1. Mo6MgSe8 [P-1]: r²SCAN K_0 56 GPa
2. B4AsP3 [P3m1]: r2SCAN+rVV10 K_0 164 GPa